{"compound": "monoclinic BiSSe₃Tl₂Y", "space_group": "Pm", "method": "HSE06", "remark": "doubtful: it includes the strain energy of another functional's geometry", "ΔE_mix vs. P2/m YTl₂BiS₄ and P2/m YTl₂BiSe₄ [meV atom⁻¹]": -2.901}